pristine Cu(111) after an uptake of 27.3 H atoms nm⁻², recoil ejection of H from the surface, outward normal impulse on an outermost hydrogen atom bound to the surface via 3 copper neighbors, 0.66 nm² simulation cell at 0 K
functional: RPBE on r²SCAN geometries
remark: the same calculation in r2SCAN missed its lab check on differences between elements' cohesive energies
frozen-atom removal energy (to take neutral H far away with every atom frozen): 2.17 eV

bare buckled-dimer Ge(100)-p(2×2) + O (0.8 nm⁻²), recoil ejection of Ge from the surface, surface-normal outward recoil, Ge with 2 Ge-Ge / 1 Ge-O bonds to the surface, 0.07 Å below the topmost atom, lateral cell 1.28 nm², 0 K
functional: r²SCAN+rVV10 on r²SCAN geometries
remark: the same calculation in r2SCAN missed its lab check on differences between elements' cohesive energies
frozen-atom removal energy (to take neutral Ge far away with every atom frozen): 5.91 eV

monoclinic HfO2(-111), initially bare, with 0.8 HCl per nm² added, recoil ejection of HfCl from the surface, HfCl with its shared ligands kicked outward normal to the surface, its Hf bonded to 6 surface O atoms and its Cl atoms making 2 bonds to surface Hf, Hf 1.82 Å under the uppermost atom, 1.31 nm², 0 K
functional: PBEsol on r²SCAN geometries
remark: not checked against measurements
frozen-atom removal energy (to take neutral HfCl far away with every atom frozen): 23.90 eV

surface obtained by adding 11.2 F atoms per nm² to the bare (100) face of TiN, recoil ejection of TiF from the surface, TiF with 5 Ti-N bonds to the surface given a translational kick straight out along the normal, its Ti starting 1.76 Å under the highest atom, in a 0.71 nm² cell at 0 K
functional: RPBE on r²SCAN geometries
remark: not checked against measurements
frozen-atom removal energy (to take neutral TiF far away with every atom frozen): 7.33 eV

pristine Al(110) after an uptake of 6.7 O atoms nm⁻², recoil ejection of O from the surface, outward normal impulse on an outermost oxygen atom bound to the surface via 2 aluminum neighbors, 0.90 nm² simulation cell at 0 K
functional: RPBE on r²SCAN geometries
remark: the same calculation in r2SCAN missed its lab check on differences between elements' cohesive energies
frozen-atom removal energy (to take neutral O far away with every atom frozen): 8.14 eV

initially bare β-Si3N4(10-10), then modified (added HF: 0.8 per nm²), recoil ejection of SiF from the surface, SiF with 3 Si-N bonds to the surface given a translational kick straight out along the normal, its Si starting 1.58 Å under the highest atom, in a 1.32 nm² cell at 0 K
functional: PBEsol on r²SCAN geometries
remark: not checked against measurements
frozen-atom removal energy (to take neutral SiF far away with every atom frozen): 12.33 eV

fluorinated α-Al2O3(1-102), with 8.2 terminal F and 8.2 bridging F per nm², recoil ejection of AlF3 from the surface, kick along the outward normal to the group AlF3 as a whole with ligands that it shared with its neighbours, which has 3 Al-O and 4 F-Al bonds to the surface and whose Al lies 1.57 Å below the highest atom, 1.22 nm² cell at 0 K
functional: HSE06 on r²SCAN geometries
remark: not checked against measurements
frozen-atom removal energy (to take neutral AlF3 far away with every atom frozen): 10.85 eV

free sheet of graphene, recoil ejection of C from the surface, kick 25° from the outward normal at a random open azimuth to the C atom, which has 3 C-C bonds to the surface and is outermost, 3.91 nm² cell at 0 K
functional: PBEsol on r²SCAN geometries
remark: the same calculation in r2SCAN missed its lab check on differences between elements' cohesive energies; may be of another electronic state than r2SCAN's
frozen-atom removal energy (to take neutral C far away with every atom frozen): 16.23 eV

Cl/Si(100)-(2×1) (1 Cl per dimer atom, then Cl → F at 0.8 nm⁻²), recoil ejection of SiF from the surface, whole SiF group kicked along the outward surface normal, 3 Si–Si bonds to the surface, group's Si atom 1.95 Å below the topmost atom, 1.18 nm² cell, 0 K
functional: r2SCAN meta-GGA
remark: this method missed its lab check on differences between elements' cohesive energies
frozen-atom removal energy (to take neutral SiF far away with every atom frozen): 6.25 eV

bare GaAs(110) surface, recoil ejection of As from the surface, kicked atom As, the highest in the slab, with 3 As-Ga bonds to the surface, launched at 50° to the outward surface normal, azimuth random among open directions, cell area 1.35 nm², 0 K
functional: PBEsol on r²SCAN geometries
remark: not checked against measurements
frozen-atom removal energy (to take neutral As far away with every atom frozen): 5.91 eV

initially bare cubic TaN(100), then modified (added O: 2.6 per nm²), recoil ejection of O from the surface, 0.77 nm² slab at 0 K, outermost O launched along the outward normal, 1 bond to substrate Ta
functional: PBEsol on r²SCAN geometries
remark: not checked against measurements; may be of another electronic state than r2SCAN's
frozen-atom removal energy (to take neutral O far away with every atom frozen): 9.12 eV

initially clean a-InGaZnO4 carrying 3.4 HCl per square nanometre, recoil ejection of Cl from the surface, Cl coordinated to 1 In of the surface, topmost atom 0.01 Å higher, Cl kicked straight out along the normal, lateral cell area 1.16 nm², 0 K
functional: r2SCAN meta-GGA
remark: not checked against measurements; a learned potential made the glass
frozen-atom removal energy (to take neutral Cl far away with every atom frozen): 4.05 eV